SrSbF5 (Pbcm), ion: F, by: vacancy, directions: 1 / a learned potential (on structures that it relaxed and DFT didn't) / F vacancy migration barrier along the lowest-energy path (machine-learning potential) 0.26 eV